Simulation summary

FePtNi6 in Cmcm (+1.5% equibiaxial strain in (010)) was studied in DFT-PBEsol, where its lattice constant a equals 7.210 angstrom, its b-axis length equals 9.918 angstrom, its lattice constant c equals 5.096 angstrom, its theoretical density equals 10.99 g/cc, its nearest-neighbor distance averaged over all atoms equals 2.462 angstrom and its shortest bond length from Fe to its first coordination sphere equals 2.420 angstrom.
Within DFT-PBEsol, PtNiAlAs in Pmn21 is found to have an electronic density of states near the Fermi level (within about 0.2 eV) of 0.318 states/eV per atom.
Within DFT-PBE, PbOSe in P213 is found to have an atomic volume of 20.7 Å³/atom.
Within DFT-r2SCAN, Y3GeN3O2 in Fmm2 is found to have a harmonic average of the effective mass of holes over crystal directions of 0.977 m_0.
SnSi3 in P-4m2 (+2.25% uniaxial strain along [110]) was studied in DFT-PBE, where its lattice constant a equals 4.094 angstrom, its lattice constant c equals 5.755 angstrom, its theoretical density equals 3.495 g/cc, its nearest-neighbor distance averaged over all atoms equals 2.463 angstrom, its shortest bond length from Si to its first coordination sphere equals 2.421 angstrom and its longest Si bond length in the first coordination shell equals 2.589 angstrom.
Within PBEsol+D3(BJ), AgCu2Sb in R-3m (at 4.5 GPa) is found to have an electronic density of states near the Fermi level (within about 0.2 eV) of 0.332 states/eV per atom.
Ge5SiN8 in R-3m (+2% equibiaxial strain in (0001)) was studied in PBE+D3(BJ) (remark: doubtful: it includes the strain energy of another functional's geometry), where its energy difference ΔE with respect to the unstrained lattice equals 7.452 meV atom⁻¹.
Within revPBE, PbSnPBi in R3m is found to have an electronic density of states near the Fermi level (within about 0.2 eV) of 0.440 states/eV per atom and an average Fermi velocity of 6.989 10⁵ m/s.
Within PBEsol+D3, SnGeSi2O8 in Cmm2 (+1.6% biaxial strain in (100), no Poisson relaxation) is found to have an average electron effective mass of 0.28 m_0.
Ti2MoN3 in I4/mmm (at 4 GPa) was studied in DFT-PBEsol, where its volume change equals -1.219 %.
Na2TaNbO6 in P4/mmm was studied in WC (remark: doubtful), where its harmonic average of the effective mass of holes over crystal directions equals 1.618 m_0.
YAlN2 in I41/amd was studied in DFT-PBEsol, where its atomic volume equals 11.7 Å³/atom.